When AlBN2 in P-4m2 is calculated with WC (remark: doubtful), the hole effective mass (harmonic mean over directions) is 0.911 m0.
When Ag2CdSiS3Te in Cm, #8 (+2.4% biaxial strain in the (001) plane) is calculated with r²SCAN, the electron band mass is 0.18 m0.
We ran MACE-MPA-0 (machine-learned potential) on Co3AlS4 in I-42m, #121 and found that its lowest zone-centre optic mode frequency (negative when imaginary) is 49.97 cm⁻¹.
When Cr2Ga2Se5 in P-3m1, #164 is calculated with rVV10, the lowest zone-centre optic mode frequency (negative when imaginary) is 28.33 cm⁻¹.
When chalcopyrite CdSnP2 in I-42d (-3% biaxial strain in the (001) plane) is calculated with MS-B86bl, the theoretical E_gap is 0.8 eV. Measurements on unstrained CdSnP2 (chalcopyrite, I-42d) find a band gap of 1.17 eV.
When InSnBi in Pnma (+0.5% biaxial strain in the (010) plane) is calculated with MACE-MPA-0 (machine-learned potential), the average volume per atom is 30 Å3/atom.
We ran HSE on CdMg3Se2Te2 in R3m (at 2 GPa) and found that its theoretical E_g (direct) is 2.239 eV.
When As2InSe4Cl in C2/m is calculated with r²SCAN (remark: without LO-TO splitting), the maximum zone-center phonon frequency (no LO-TO splitting) is 239 cm⁻¹.